DFT results

According to HSE06 ΔSCF on r2SCAN geometries, an In atom (neighbours O at 2.10, 2.11, 2.14 and 2.15 Å; H at 1.86 Å; nearest metal Zn at 3.03 Å; 1.86 Å from the defect) at interstitial H (charge -1; as H on metal; nearest metals In at 1.9 Å, In at 2.3 Å, Ga at 3.2 Å, In at 3.2 Å and In at 3.3 Å) in a-InGaZnO₄ (low density, 5.53 g/cc) (remark: not checked against measurements; a learned potential made the glass; usually not the lowest form at this charge; without the cell's charged background, about 0.2 eV higher per unit of positive charge) has an EB(In 3d) − ⟨EB(In 3d, defect-free film)⟩ of -0.73 eV.